Task: estimate the transition-state theory on rev-vdW-DF2//r2SCAN+rVV10 result for tetrakis(dimethylamido)hafnium adsorbed on a full inhibitor layer of butylphosphonic acid (bound by BuPO3H2 → PC4H10O3* + ½ H2; 5.7 per nm²) on bare Ru(0001) slab (1.57 nm² cell, gas at 10 Pa) (remark: not checked against measurements; the reference layer relaxed to a lower form; with estimated vibrations).
Answer: log10(equilibrium coverage) of the molecularly adsorbed species at 250 °C, as a fraction of sites and with reactions neglected -9.7